DFT-r2SCAN predicts that Cr5 S8 V1 [F-43m] has a mass density of 3.68 g/cm³, an energy above the convex hull of competing phases of 49 meV/atom and an E_coh of 4.30 eV atom⁻¹.

r2SCAN+U predicts that O6 V5 [P-1] has a mass density of 5.14 g/cm³.

DFT-r2SCAN predicts that La3 Li4 Sn4 [Immm] has a mass density of 5.50 g/cm³, an E_coh of 3.60 eV atom⁻¹ and an electronic density of states at the Fermi level N(EF) of 0.262 per eV per atom.

DFT-r2SCAN gives O6 Pb1 V1 W1 [P4mm] a mass density of 7.16 g/cm³, an energy above the convex hull of competing phases of 67 meV/atom, an E_coh of 5.81 eV atom⁻¹ and an electronic density of states at the Fermi level N(EF) of 0.19 per eV per atom.